DFT results

rocksalt RbBr
functional: LDA
lattice constant a: 6.668 Å
observed: a = 6.85 Å

CoB (Pnma, #62)
functional: BLYP
magnetic moment: 0.00 μB per atom